First-principles data

Formula  Symmetry  Case  Theory  Result
Rh2MnIn intermetallic  P4/mmm, no. 123  -  HSE06 hybrid DFT  net spin moment 1.2 μB per atom
Ga7AlTe3Se5  P3m1  -1.5% biaxial strain in the (0001) plane  r2SCAN+D3(BJ)  a 3.819 Å; cell parameter along the c axis 33.10 Å; ρ_calc 5.134 g cm⁻³; mean nearest-neighbour (NN) spacing 2.477 Å; shortest bond length from Te to its first coordination sphere 2.595 Å; distance from Te to its farthest first-shell neighbor 2.598 Å